Calculated properties

KHS [R3m] | r2SCAN meta-GGA | unit-cell edge length a 4.954 Å | mass per unit volume 1.728 g/cm3 | average distance from each atom to its closest neighbor 1.856 Å | average distance from K to its 3 nearest neighbors 2.878 Å; vs measured: KHS (R-3m): density = 1.69 g/cm³
molybdenum [R-3m, no. 166] | r2SCAN meta-GGA | ρλ perpendicular to the c-axis 4.625 10⁻¹⁶ Ω m² | ρλ along the c-axis 6.045 10⁻¹⁶ Ω m²
Cu1 Hf1 In1 Pd1 [F-43m, no. 216], biaxially strained by +1.5% in the (110) plane | r2SCAN meta-GGA | lowest ω_opt(Γ) (< 0 if imaginary) 96.84 1/cm
PdPtSb2 [P-3m1] | r2SCAN+SOC (remark: doubtful) | mean Fermi speed 7.099 10⁵ m/s
Si7C [Amm2] | HSE06 hybrid DFT | mean atomic volume 17.4 Å³ per atom
Au1 Ba2 P1 [Fm-3m, no. 225] | HISS+SOC | calculated VBM–CBM gap 1.11 eV
Cd5STe3Se [P1] | BEEF-vdW | formation energy per atom -0.52 eV/atom
aluminum phosphide [P42/mnm, no. 136], +1.5% axial strain in the [001] direction | HSE06 hybrid DFT | calculated smallest direct gap 2.353 eV; vs measured: unstrained AlP (F-43m): smallest direct gap = 3.56 eV (300 K)
Cl1 Sb1 Sr4 Te2 [I4/mmm, no. 139], biaxially strained by -2.4% in the (100) plane | r2SCAN meta-GGA (remark: doubtful) | relative permittivity εr (electronic contribution, averaged over directions) 5.741 | long-wavelength refractive index n∞ averaged over polarisation directions 2.396
Mg3 Se4 Zn1 [Amm2, no. 38], biaxially strained by -1% in the (010) plane | r2SCAN meta-GGA (remark: without LO-TO splitting) | highest phonon wavenumber at q = 0 (without LO–TO splitting) 320 1/cm
La1 O6 Pb2 Ta1 [R-3, no. 148] | DFT (PBEsol) | mean atomic volume 15.3 Å³ per atom
NaAlTe2 [C2] | r2SCANh | calculated smallest direct gap 3.389 eV